Calculated properties

pyridine adsorbed on amorphous SiO2 with 4.1 OH per nm², coverage 0.69 per nm², intact by r2SCAN+rVV10 (remark: one small patch, and a learned potential made the glass; the surface is metastable, as it has a lower form) -> shortest hydrogen bond (O-H···N, from the surface's H to the acceptor) 1.54 Å